1. Pm30MgN30S in R-3: r²SCAN heat of formation -1.7 eV atom⁻¹
2. ZrNi4As2 in P42/mnm: LDA modulus of rigidity 79 GPa, Young's modulus (Y) 210 GPa
3. MgPtTe in F-43m, (111) surface: r²SCAN E_surf 0.8 J/m2
4. Mo4Cs5AsO16 in P-1: r²SCAN D_calc 4.35 g/cm^3, energy above the lowest-energy combination of other phases 27 meV atom⁻¹, E_coh per atom 5.00 eV atom⁻¹
5. AlRe4Ta3 (110) in I4/mmm: r²SCAN E_surf 3.6 J/m2
6. HfCd2O4 in P4_122: HSE calculated energy gap 3.3 eV
7. Nb2SiTe4 in P2_1/c: r²SCAN modulus of rigidity 19 GPa, Young's modulus (Y) 46 GPa
8. SrSi4O9 in Ama2: HSE cell volume per atom 14 Å³/atom